GGA-PBE predicts that cubic ordered Sc₀.₂₅Ga₀.₇₅N (Pm3̄m, No. 221) has a ΔH_mix relative to ScN (Fm3̄m) and GaN (Fm3̄m) of 72.00 meV/atom.